Simulation summary

Crystal	System	Functional	Remark	Core-level Al 2p3/2 binding energy (from the vacuum level of the adsorbate-free surface, calibrated to one measured line) [eV]
clean α-Al2O3(0001) slab	surface Al atom (bonded to 3 O, and to Ru of the adsorbate; 0.5 Å above the adsorbate-free surface's top heavy atom) beside intact adsorbed Ru(EtCp)2, adsorbate coverage of 0.73 per nm²	r²SCAN ΔSCF on r²SCAN+rVV10 geometries	its lab check passed, but had no case like this; its calibration, in a metal, may not carry over	78.28